Simulation summary

When Ba substituting for K in K2MnS2 [Ibam] (25% Ba) is calculated with GGA-PBEsol, the a is 6.674 Å, the cell length b is 12.77 Å, the lattice parameter c is 6.013 Å, the average nearest-neighbor distance at the 10-coordinate dopant site is 3.362 Å and the atomic volume change ΔΩ/Ω0 is -2.281 %.
When GaAl₂AsSb₂ [P3m1, #156] is calculated with GGA-PBE, the mass density is 4.391 g/cm³, the mean distance to the closest neighbouring atom is 2.588 Å, the a is 4.287 Å, the lattice parameter c is 21.01 Å and the mean nearest-neighbour (NN) distance of arsenic for a coordination number of 4 is 2.559 Å.
We ran PET-OMat-S+D3(BJ) (machine-learned potential) on Au-site Zn in rubidium auride [Pm-3m, #221] (1/16 substitution) and found that its ΔE_sub is 0.89 eV.
When the (010) HfPdSi surface [Pnma, #62] (3.8 Å thick layer) is calculated with GGA-PBEsol, the theoretical band gap is 0.00 eV.
When Se-site I (site 2 of 5) in Hf₃ZrSe₅Te₃ [Pm, #6] (1/10 substitution) is calculated with TPSS (remark: doubtful: it includes the strain energy of another functional's geometry), the ΔE_sub is 0.59 eV.
When the (11-20) α-NaFeO2-type potassium bismuth disulfide surface (6.2 Å thick layer) is calculated with r²SCAN, the surface energy per unit area is 0.58 J/m^2.
We ran DFT-LDA on anti-Ruddlesden-Popper Ca4Sb2O [I4/mmm] and found that its hole effective mass (harmonic mean over directions) is 0.244 m_e.
When the (11-20) surface of GaAlAsSb [P3m1] (6.3 Å film) is calculated with GGA-PBE, the conduction band minimum below the vacuum level is 4.42 eV.